Computed values

compound, symmetry, theory, result
RbSr10SnSb9, #9, Boltzmann equation in r²SCAN+rVV10, relative coherence contribution to the lattice thermal conductivity at 300 K (dispersion-corrected r2SCAN) 41 %; mode-averaged phonon linewidth normalized by frequency at 300 K in r2SCAN with van der Waals corrections 2.7 %
Sr5Bi2O2, #123, Boltzmann equation in r²SCAN+rVV10, relative coherence contribution to the lattice thermal conductivity at 300 K (dispersion-corrected r2SCAN) 6.00 %; max/min LTC anisotropy at 300 K (DFT-r2SCAN + BTE) 1.20; smallest eigenvalue of the κL tensor at 300 K (r2SCAN-BTE) 2.18 W m-1 K-1; mode-averaged phonon linewidth normalized by frequency at 300 K in r2SCAN with van der Waals corrections 4.1 %; mean κ_lat at T = 300 K obtained by solving the phonon Boltzmann equation with r2SCAN force constants 2.47 W m-1 K-1
In3AsSe3, #8, Boltzmann equation in r²SCAN+rVV10, relative coherence contribution to the lattice thermal conductivity at 300 K (dispersion-corrected r2SCAN) 3.00 %; max/min LTC anisotropy at 300 K (DFT-r2SCAN + BTE) 2.35; smallest eigenvalue of the κL tensor at 300 K (r2SCAN-BTE) 1.47 W m-1 K-1; mode-averaged phonon linewidth normalized by frequency at 300 K in r2SCAN with van der Waals corrections 1.9 %; mean κ_lat at T = 300 K obtained by solving the phonon Boltzmann equation with r2SCAN force constants 2.32 W m-1 K-1
LiAg3Si2O6, #4, Boltzmann equation in r²SCAN+rVV10, relative coherence contribution to the lattice thermal conductivity at 300 K (dispersion-corrected r2SCAN) 44 %; max/min LTC anisotropy at 300 K (DFT-r2SCAN + BTE) 1.67; smallest eigenvalue of the κL tensor at 300 K (r2SCAN-BTE) 0.92 W m-1 K-1; mode-averaged phonon linewidth normalized by frequency at 300 K in r2SCAN with van der Waals corrections 5.4 %; mean κ_lat at T = 300 K obtained by solving the phonon Boltzmann equation with r2SCAN force constants 1.15 W m-1 K-1
SrSc2Se4, P2/m, Boltzmann equation in r²SCAN+rVV10, relative coherence contribution to the lattice thermal conductivity at 300 K (dispersion-corrected r2SCAN) 3.00 %; max/min LTC anisotropy at 300 K (DFT-r2SCAN + BTE) 2.05; smallest eigenvalue of the κL tensor at 300 K (r2SCAN-BTE) 2.75 W m-1 K-1; mode-averaged phonon linewidth normalized by frequency at 300 K in r2SCAN with van der Waals corrections 1.5 %; mean κ_lat at T = 300 K obtained by solving the phonon Boltzmann equation with r2SCAN force constants 4.29 W m-1 K-1
Ag2ZnGeTe4, #82, Boltzmann equation in r²SCAN+rVV10, relative coherence contribution to the lattice thermal conductivity at 300 K (dispersion-corrected r2SCAN) 7.00 %; max/min LTC anisotropy at 300 K (DFT-r2SCAN + BTE) 1.06; smallest eigenvalue of the κL tensor at 300 K (r2SCAN-BTE) 1.18 W m-1 K-1; mode-averaged phonon linewidth normalized by frequency at 300 K in r2SCAN with van der Waals corrections 4.0 %; mean κ_lat at T = 300 K obtained by solving the phonon Boltzmann equation with r2SCAN force constants 1.23 W m-1 K-1
Cs3AsTe3, #11, Boltzmann equation in r²SCAN+rVV10, relative coherence contribution to the lattice thermal conductivity at 300 K (dispersion-corrected r2SCAN) 25 %; max/min LTC anisotropy at 300 K (DFT-r2SCAN + BTE) 1.54; smallest eigenvalue of the κL tensor at 300 K (r2SCAN-BTE) 0.26 W m-1 K-1; mode-averaged phonon linewidth normalized by frequency at 300 K in r2SCAN with van der Waals corrections 4.4 %; mean κ_lat at T = 300 K obtained by solving the phonon Boltzmann equation with r2SCAN force constants 0.33 W m-1 K-1
Cs4ZnBeSn2Te8, #134, Boltzmann equation in r²SCAN+rVV10, relative coherence contribution to the lattice thermal conductivity at 300 K (dispersion-corrected r2SCAN) 15 %; max/min LTC anisotropy at 300 K (DFT-r2SCAN + BTE) 2.29; smallest eigenvalue of the κL tensor at 300 K (r2SCAN-BTE) 0.70 W m-1 K-1; mode-averaged phonon linewidth normalized by frequency at 300 K in r2SCAN with van der Waals corrections 2.4 %; mean κ_lat at T = 300 K obtained by solving the phonon Boltzmann equation with r2SCAN force constants 1.01 W m-1 K-1
Ba11InSb2As7, #45, Boltzmann equation in r²SCAN+rVV10, relative coherence contribution to the lattice thermal conductivity at 300 K (dispersion-corrected r2SCAN) 49 %; mode-averaged phonon linewidth normalized by frequency at 300 K in r2SCAN with van der Waals corrections 4.0 %
K5InSe4, #31, Boltzmann equation in r²SCAN+rVV10, relative coherence contribution to the lattice thermal conductivity at 300 K (dispersion-corrected r2SCAN) 24 %; max/min LTC anisotropy at 300 K (DFT-r2SCAN + BTE) 2.32; smallest eigenvalue of the κL tensor at 300 K (r2SCAN-BTE) 0.39 W m-1 K-1; mode-averaged phonon linewidth normalized by frequency at 300 K in r2SCAN with van der Waals corrections 4.3 %; mean κ_lat at T = 300 K obtained by solving the phonon Boltzmann equation with r2SCAN force constants 0.63 W m-1 K-1
PbCdSiS4, #40, Boltzmann equation in r²SCAN+rVV10, relative coherence contribution to the lattice thermal conductivity at 300 K (dispersion-corrected r2SCAN) 26 %; max/min LTC anisotropy at 300 K (DFT-r2SCAN + BTE) 1.42; smallest eigenvalue of the κL tensor at 300 K (r2SCAN-BTE) 0.49 W m-1 K-1; mode-averaged phonon linewidth normalized by frequency at 300 K in r2SCAN with van der Waals corrections 4.9 %; mean κ_lat at T = 300 K obtained by solving the phonon Boltzmann equation with r2SCAN force constants 0.58 W m-1 K-1
Sr4Dy4AgCu2AuTe6Se6, #6, Boltzmann equation in r²SCAN+rVV10, relative coherence contribution to the lattice thermal conductivity at 300 K (dispersion-corrected r2SCAN) 35 %; max/min LTC anisotropy at 300 K (DFT-r2SCAN + BTE) 2.09; smallest eigenvalue of the κL tensor at 300 K (r2SCAN-BTE) 0.38 W m-1 K-1; mode-averaged phonon linewidth normalized by frequency at 300 K in r2SCAN with van der Waals corrections 6.9 %; mean κ_lat at T = 300 K obtained by solving the phonon Boltzmann equation with r2SCAN force constants 0.58 W m-1 K-1